According to r2SCAN, the (001) surface of theta-Fe4Al13 [C2/m] (remark: on the first side of (001), next to Al) has a r2SCAN final-state (FS) energy of CO₂ split into neighbouring adsorbates of -1.99 eV.
According to r2SCAN, Al₂IrGd [Cmcm] has an elongation ratio of the Wulff shape of 1.01, an equilibrium morphology flatness of 1.19, a largest {hkl} Wulff area fraction of 26 %, a mean specific surface energy of the Wulff polyhedron of 1.49 J m⁻², an energy of formation for a particle 5 nanometres in size of -0.664 eV/atom and a Wulff crystal sphericity of 0.95.
At the r2SCAN level, Sc₅Te₆ [C2/m] shows an elongation ratio of the Wulff shape of 1, an equilibrium morphology flatness of 1.02, a largest {hkl} Wulff area fraction of 66 %, a mean specific surface energy of the Wulff polyhedron of 0.365 J m⁻², an energy of formation for a particle 5 nanometres in size of -1.308 eV/atom and a Wulff crystal sphericity of 0.81.
According to r2SCAN, Ti₇Zr₅O₂₄ [Pc] has a heat of formation of -3.49 eV/atom.